When distorted perovskite HfSrS3 is calculated with r2SCAN+rVV10, the bulk modulus is 81 GPa.